compound & symmetry & case & method & remark & result \\
\hline
ordered Hf0.5Zr0.5O2 & Pc, monoclinic & Al substitutional on Zr adjacent to a La substitutional on Hf, modeled as an ordered alloy & HSE06 hybrid DFT & the host may rearrange around Al_Zr–La_Hf(+1) & M_tot (q = +1) 1 μ_B \\
monoclinic HfO2 & - & Nb substitutional on Hf adjacent to a Hf vacancy & HSE06 hybrid DFT & the host may rearrange around Nb_Hf–v_Hf(+1); Nb_Hf–v_Hf can rearrange into a lower defect & M_tot (q = +1) 0 μ_B \\
beta-Ga2O3 & C2/m, monoclinic & Mg substitutional on Ga adjacent to a S substitutional on O & HSE06 hybrid DFT & Mg_Ga–S_O(+5) has rearranged away from the named sites; Mg_Ga–S_O(+5) may not be converged & M_tot (q = +5) 0 μ_B \\
corundum (Al2O3) & - & Ca substitutional on Al adjacent to a Mg substitutional on Al & HSE06 hybrid DFT & - & M_tot (q = 0) 0 μ_B; M_tot (q = -1) 1 μ_B; M_tot (q = -2) 0 μ_B \\